{"formula": "hexagonal La2O3", "case": "substitutional C impurity at the O site, overall spin moment 0 μB when the defect charge is +6, 1 μB when it is +5, metastable arrangement when it is +5", "xc": "DD-r2SCAN", "remark": "it has rearranged away from the named sites; one charge is never the lowest (negative U); an unsure charge correction; one vibration describes it poorly; the host also self-traps holes; such barriers missed their lab check, and real ones can be far lower", "Marcus activation energy for hole capture by the defect in charge state +5 [eV]": 1.10}
{"formula": "4H-SiC", "sg": "P63mc", "case": "Mg on Si's site next to Si on C's site, on the hexagonal site of Si and the quasi-cubic site of C, net spin 2 μB at charge +2 and 1 μB at charge +1, in a metastable form at charge +2", "xc": "HISS", "remark": "it has rearranged away from the named sites; one charge is never the lowest (negative U); such barriers missed their lab check, and real ones can be far lower", "Marcus barrier for conduction-band electron capture by the +2 charge state [eV]": 1.05, "classical hole capture barrier at charge +1 from the configuration coordinate diagram [eV]": 0.11, "Marcus activation energy for hole capture by the defect in charge state +1 [eV]": 0.03}
{"formula": "cubic GaAs", "case": "complex formed by a substitutional Be impurity at the Ga site and the Ga vacancy, overall spin moment 3 μB when the defect charge is -1, 2 μB when it is -2, metastable arrangement when it is -1", "xc": "HSE06", "remark": "the spin is unsure; the pair isn't bound at some charges; such barriers missed their lab check, and real ones can be far lower", "Marcus barrier for conduction-band electron capture by the -1 charge state [eV]": 0.97, "Marcus activation energy for hole capture by the defect in charge state -2 [eV]": 0.05}
{"formula": "diamond cubic Si", "sg": "Fd-3m", "case": "complex formed by Au on a lattice site and C in an interstitial position, μ_tot(q = +1) = 2 μB, μ_tot(q = 0) = 1 μB", "xc": "r²SCAN", "remark": "the same atoms are lower as another defect; the spin is unsure; such barriers missed their lab check, and real ones can be far lower", "Marcus barrier for conduction-band electron capture by the +1 charge state [eV]": 1.57, "classical hole capture barrier at charge 0 from the configuration coordinate diagram [eV]": 0.01, "Marcus activation energy for hole capture by the defect in charge state 0 [eV]": 0.01}
{"formula": "corundum (Al2O3)", "case": "substitutional Zn impurity at the Al site, μ_tot(q = +1) = 2 μB, μ_tot(q = 0) = 1 μB", "xc": "DD-r2SCAN", "remark": "such barriers missed their lab check, and real ones can be far lower", "Marcus activation energy for hole capture by the defect in charge state 0 [eV]": 0.00}
{"formula": "monoclinic ZrO2", "sg": "P21/c", "case": "Ti on Zr's site, net spin 0 μB at charge 0 and 1 μB at charge -1", "xc": "DD-r2SCAN", "remark": "the host also self-traps holes; such barriers missed their lab check, and real ones can be far lower", "Marcus activation energy for hole capture by the defect in charge state -1 [eV]": 2.02}
{"formula": "monoclinic HfO2", "sg": "P21/c", "case": "Mg on Hf's site next to a vacancy of O, on the O site with 3 Hf neighbours at a mean 2.08 Å, net spin 0 μB at charge +2 and 1 μB at charge +1", "xc": "r²SCAN", "remark": "one charge is never the lowest (negative U); one vibration describes it poorly; the host also self-traps holes; from an extrapolated curve; such barriers missed their lab check, and real ones can be far lower", "Marcus activation energy for hole capture by the defect in charge state +1 [eV]": 0.69}
{"formula": "β-Ga2O3", "sg": "C2/m", "case": "Li on Ga's site next to interstitial H, on the Ga site with 4 O neighbours at a mean 1.84 Å, net spin 2 μB at charge +1 and 1 μB at charge 0", "xc": "HISS", "remark": "such barriers missed their lab check, and real ones can be far lower", "Marcus barrier for conduction-band electron capture by the +1 charge state [eV]": 0.92}
{"formula": "hexagonal GaN", "case": "complex formed by a substitutional Ge impurity at the Ga site and a substitutional Li impurity at the Ga site, μ_tot(q = 0) = 1 μB, μ_tot(q = -1) = 0 μB", "xc": "r²SCAN", "remark": "from an extrapolated curve; such barriers missed their lab check, and real ones can be far lower", "Marcus barrier for conduction-band electron capture by the 0 charge state [eV]": 1.25, "classical hole capture barrier at charge -1 from the configuration coordinate diagram [eV]": 0.00, "Marcus activation energy for hole capture by the defect in charge state -1 [eV]": 0.01}
{"formula": "ordered Hf0.5Zr0.5O2", "sg": "Pc", "case": "complex formed by a substitutional C impurity at the O site and H in an interstitial position, on the O sublattice with 1 Hf and 2 Zr neighbours, average bond length 2.11 Å, total magnetization 0 μB for q = +1 and 1 μB for q = 0", "xc": "HSE06", "remark": "a lower electronic state was found; one charge is never the lowest (negative U); the carrier changes its orbital on the way; one vibration describes it poorly; the host also self-traps holes; from an extrapolated curve; such barriers missed their lab check, and real ones can be far lower", "Marcus activation energy for hole capture by the defect in charge state 0 [eV]": 0.01}
{"formula": "α-quartz SiO2", "sg": "P3221", "case": "complex formed by a substitutional P impurity at the Si site and a substitutional Sn impurity at the Si site, μ_tot(q = +1) = 0 μB, μ_tot(q = 0) = 1 μB", "xc": "DD-r2SCAN", "remark": "other motions may carry the capture; one vibration describes it poorly; such barriers missed their lab check, and real ones can be far lower", "Marcus barrier for conduction-band electron capture by the +1 charge state [eV]": 0.34}
{"formula": "fluorite CaF2", "case": "substitutional Y impurity at the Ca site, overall spin moment 1 μB when the defect charge is 0, 0 μB when it is -1, metastable arrangement when it is -1", "xc": "r²SCAN", "remark": "one charge is never the lowest (negative U); one charge would lose its carrier to a band; from an extrapolated curve; such barriers missed their lab check, and real ones can be far lower", "Marcus barrier for conduction-band electron capture by the 0 charge state [eV]": 0.49}
{"formula": "rock-salt MgO", "case": "substitutional C impurity at the O site, overall spin moment 1 μB when the defect charge is +3, 2 μB when it is +2, metastable arrangement when it is +2", "xc": "HISS", "remark": "it has rearranged away from the named sites; one charge is never the lowest (negative U); such barriers missed their lab check, and real ones can be far lower", "Marcus barrier for conduction-band electron capture by the +3 charge state [eV]": 0.28, "classical hole capture barrier at charge +2 from the configuration coordinate diagram [eV]": 1.88, "Marcus activation energy for hole capture by the defect in charge state +2 [eV]": 1.34}
{"formula": "wurtzite AlN", "sg": "P63mc", "case": "Ga on Al's site next to a vacancy of N, net spin 0 μB at charge +1 and 1 μB at charge 0", "xc": "HISS", "remark": "such barriers missed their lab check, and real ones can be far lower", "Marcus barrier for conduction-band electron capture by the +1 charge state [eV]": 0.29}